Simulation summary

gaseous Lu(OH)⁺, doublet, cation of: hydroxolutetium
functional: ωB97X-D3(BJ)
Lu-O distance: 1.869 Å